Li4Ag5CuCd4In10S24 [No. 1] | r²SCAN+rVV10 | density 4.41 g/cm³ | energy above competing phases 8 meV/atom | cohesive energy 3.54 eV/atom
2H-NbSe2, NM calculation | r²SCAN+rVV10 | density 6.33 g/cm³ | cohesive energy 5.05 eV/atom | states at Fermi level 0.924 per eV per atom [experiment: NbSe2 (hexagonal, P63/mmc): density 6.3 g/cm³ (298 K)]